DFT results

reaction Al(EtCp)I* → AlI* + (EtCp)* on Al/Ni-terminated NiAl(110)
functional: rev-vdW-DF2
length of the breaking Al-C bond in the transition state: 3.25 angstrom
transition-state imaginary-mode wavenumber with immobile slab atoms, sign dropped: 45 cm-1
Bader charge on the adsorbate in the transition state (net): 0.15 e
ZPE difference between transition state and initial state: -0.04 eV